| formula | symmetry | system | theory | remark | theoretical smallest direct gap [eV] |
|---|---|---|---|---|---|
| YAlO3 | Pmc21 | (110) surface, 11.8 Å film | DFT-HSE06 | - | 5.372 |
| Ba2HfSe4 | I4/mmm | (100) surface, 12.8 Å film | HISS | - | 1.962 |
| AgKC2(110) | P4/mmm | film 9.0 angstroms in thickness | DFT-PBEsol | - | 2.376 |
| NiSrO3 | P6_3mc | - | r2SCAN+rVV10 | - | 1.877 |
| SbAsTe3 | C2/m | - | rVV10 | - | 0.303 |
| Ga2AlB2As5 | Cm | (010) surface, 5.6 Å film | DFT (LDA) | - | 0.199 |
| HfAs(001) | Cmcm | film 4.4 angstroms in thickness | DFT-HSE06 | doubtful | 0.773 |
| Al2GaAsSb2(100) | I-4m2 | film 8.5 angstroms in thickness | DFT-HSE06 | - | 1.468 |